DFT results

rhombohedral CdB2GeO6 [R-3], substitutional Be on the B site (BeB), 1 in 8 by revTPSS => calculated largest eigenvalue gap in the neighborhood of the Fermi level 3.435 eV, calculated energy separation between the highest filled and lowest empty states 0.000 eV
CsRbAgSb [P21/m], Ra substituting for Rb, 1 in 8 by DD-r2SCANH (remark: doubtful: the k-mesh, or the interpolation on it, may be too coarse) => calculated largest eigenvalue gap in the neighborhood of the Fermi level 1.407 eV, total spin moment ms of the cell 1 Bohr magnetons, maximum local spin moment 0.044 Bohr magnetons